Simulation summary

Task: estimate the r2SCAN+rVV10 result for monoclinic F16 Ge2 Hf1 Mo1 O2 Te3 (C2).
Answer: energy of formation -2.55 eV per atom

Q: What does r2SCAN+rVV10 give for tetragonal As1 Se4 Zr5 (I4/mmm)?
A: The energy of formation is -1.32 eV per atom.

Q: What does r2SCAN give for beta-YbBO3?
A: The energy of formation is -3.12 eV per atom.

Task: estimate the r2SCAN result for hexagonal Cs1 Ge1 Pt2 (P63/mmc).
Answer: energy of formation -0.34 eV per atom

Task: estimate the r2SCAN result for monoclinic La1 Pd2 Sn1 (P2/m).
Answer: energy of formation -0.86 eV per atom

Task: estimate the r2SCAN result for monoclinic Cu8 Fe1 Ni7 V8 (Pm).
Answer: energy of formation -0.07 eV per atom

Q: What does r2SCAN give for BaLa3Ga4 (Pmmn)?
A: The energy of formation is -0.62 eV per atom.

Q: What does r2SCAN give for monoclinic Bi4 In7 S18 Tl1 (Pm)?
A: The energy of formation is -0.60 eV per atom.

Task: estimate the r2SCAN result for orthorhombic As1 Pd38 Zn6 (Amm2).
Answer: energy of formation -0.20 eV per atom

Task: estimate the r2SCAN result for hexagonal Er3 Si5 (P-62m).
Answer: energy of formation -0.70 eV per atom

Task: estimate the r2SCAN+rVV10 result for monoclinic Mg1 Rb1 Si1 Te3 (C2/m).
Answer: energy of formation -0.78 eV per atom

Q: What does r2SCAN give for Na2CdGeO4 (I-42m)?
A: The energy of formation is -1.74 eV per atom.